Computed values

gas-phase reaction IrCp(CO)(N2) → IrCp(CO) + N2 by PBE0-D3(BJ) => length of the Ir-N bond to the dissociating ligand before dissociation 1.907 angstrom, total Wiberg-Mayer bond index to the leaving ligand 0.69, relaxed force constant of the bond that breaks 300 N/m, q_Bader(LG), reactant (LG = leaving group) -0.22 e, electronic dissociation energy to unrelaxed fragments 167 kJ/mol
the gas-phase reaction IrCp(CO)(NCMe) → IrCp(CO) + MeCN, NCMe: acetonitrile by PBE0-D3(BJ) => length of the Ir-N bond to the dissociating ligand before dissociation 1.947 angstrom, total Wiberg-Mayer bond index to the leaving ligand 0.60, relaxed force constant of the bond that breaks 267 N/m, q_Bader(LG), reactant (LG = leaving group) -0.05 e, electronic dissociation energy to unrelaxed fragments 187 kJ/mol